## ReSSe (space group P3m1)
r2SCAN+D3(BJ) results
density of states within about 0.2 eV of the Fermi level: 0.932 states/eV per atom

## Al₅FeCu₄ (space group P4/mmm)
DFT-r2SCAN results
density of states within about 0.2 eV of the Fermi level: 0.202 states/eV per atom